Computed values

transition-state theory on rev-vdW-DF2//r2SCAN+rVV10 (no better than guessing on published processes) gives the initial uptake of isopropoxodimethylaluminium with no inhibitor on bare Cu(111) versus methylated amorphous SiO2 (SiOCH model) with 2.8 Si-CH3 per nm² and 1.4 OH per nm² (precursor pressure at the surface 10 Pa) (remark: this method missed its lab check on sticking probabilities; first steps on ideal surfaces, not a film's selectivity; one patch of a glass that a learned potential made; the slab may have a lower form; this approach missed its lab check on selectivity; uptake on Cu(111) may be too high; uptake on SiOCH may be too high) a log10 of the relative uptake rate on Cu(111) versus SiOCH at 150 °C of -0.4.